[PBEsol+SOC] (0 1 0)-oriented EuCl2 surface (Pnma, no. 62), 8.8 Å slab: magnetic moment = 2.32 Bohr magnetons per atom
[r2SCAN] Fe2CoPt5Ni4 (P1, no. 1): magnetic moment = 1.11 Bohr magnetons per atom
[r2SCAN] MnGeO3 (C2/c) (remark: not the ground state): magnetic moment = 1.00 Bohr magnetons per atom
[r2SCAN-L] U2PN2 (P-3m1): magnetic moment = 0.60 Bohr magnetons per atom
[r2SCAN] MnBiS2Br (C2/m, no. 12) (remark: not the ground state): magnetic moment = 1.00 Bohr magnetons per atom
[HSE06] (11-20)-oriented RuAgCu2 surface (P3m1, no. 156), 8.0 Å slab: magnetic moment = 0.36 Bohr magnetons per atom
[PBEsol] (1 0 0)-oriented Rh4Ni3Ge surface (I4/mmm, no. 139), 7.6 Å slab: magnetic moment = 0.21 Bohr magnetons per atom
[LDA] FeRh2Co (I-4m2, no. 119): magnetic moment = 0.87 Bohr magnetons per atom
[OFR2] MnCoFe6Pd2Ni2 (Pm, no. 6): magnetic moment = 1.86 Bohr magnetons per atom
[r2SCAN] (0 1 0)-oriented TlFeBr3 surface (Pnma, no. 62), 5.7 Å slab: magnetic moment = 0.80 Bohr magnetons per atom
[r2SCAN] CrZn4, (110)-oriented film, around 13 Å thick, {210} surface in the parent cubic setting, substitutional Cd on the outermost Zn sites: magnetic moment = 0.74 Bohr magnetons per atom
[PBEsol] (1 1 0)-oriented ZrNb4Mn5 surface (P4/mmm, no. 123), 8.6 Å slab: magnetic moment = 0.36 Bohr magnetons per atom
[PBEsol] BaMnCoP2, (100)-oriented film, thickness ~8 Å, Ni replacing the outermost Mn atoms: magnetic moment = 0.11 Bohr magnetons per atom
[MS-PBEl] PrMn2Ge2 (I4/mmm, no. 139): magnetic moment = 1.25 Bohr magnetons per atom; vs observed: saturation moment per atom = 1.18 μB (single crystal, 0 K, magnetization)
[HSE06] FeCo3Ni2 (C2/m), (100) surface, 10.4 Å film (remark: doubtful: the run may have ended in a false, metastable or unconverged electronic or spin state): magnetic moment = 1.72 Bohr magnetons per atom
[rVV10] SrRhZn, (100)-oriented film, ~9 Å thick, indexed on the ordered crystal's axes, outermost Rh replaced by Ru: magnetic moment = 0.13 Bohr magnetons per atom
[r2SCAN] CePt2RhB (P4/mmm): magnetic moment = 0.15 Bohr magnetons per atom
[PBEsol] TaRh3, (0001)-oriented film, thickness ~11 Å, Co replacing the outermost Rh atoms: magnetic moment = 0.40 Bohr magnetons per atom
[PBEsol] MnPdCo3Ni3 (Pm, no. 6): magnetic moment = 1.29 Bohr magnetons per atom
[rVV10] NiCl2 (P63mc), sheet, 2 layers: magnetic moment = 0.67 Bohr magnetons per atom
[PBEsol] MoCo3Ge4 (R3, no. 146): magnetic moment = 0.05 Bohr magnetons per atom
[PBEsol] (1 0 0)-oriented TiMnSb surface (P4/nmm, no. 129), 6.1 Å slab (remark: doubtful): magnetic moment = 0.33 Bohr magnetons per atom
[PBEsol] (1 1 0)-oriented zircon-type YbVO4 surface, 7.4 Å slab: magnetic moment = 0.17 Bohr magnetons per atom
[v2-sregTM] KSmS2 (R-3m), (11-20) surface, 4.1 Å film: magnetic moment = 1.25 Bohr magnetons per atom